First-principles data

C-substituted GaSb (F-43m, 3.12% C occupancy on the Ga site, 5.5×10²⁰ cm⁻³), regular array of uncharged dopant atoms, r2SCAN+rVV10-optimized cell of the undoped host, spin-orbit effects omitted by TASK on r2SCAN geometries (remark: not checked against measurements; its carriers are neither clearly free nor bound) -> shift of the valence band edge on doping (aligned at the host's cores) -0.030 eV, spectral weight kept by the valence band edge 97 %, share of the valence band edge on C 0.6 %
GaN (P63mc) at a doping level of 1.2×10²¹ cm⁻³ (2.78% substitution of Ga by Sc), periodically doped with neutral impurities, r2SCAN cell parameters from before doping, excluding SOC by LAK on r2SCAN geometries (remark: not checked against measurements) -> shift of the valence band edge on doping (aligned at the host's cores) -0.050 eV, spectral weight kept by the valence band edge 97 %, share of the valence band edge on Sc 0.8 %, shift of the conduction band edge on doping (aligned at the host's cores) 0.057 eV, spectral weight kept by the conduction band edge 98 %, share of the conduction band edge on Sc 0.4 %